r²SCAN+rVV10 predicts that Y6Bi5Te7 (Pmm2) has a resistivity–mean free path product along the least favorable axis of 963.0 10⁻¹⁶ Ω m².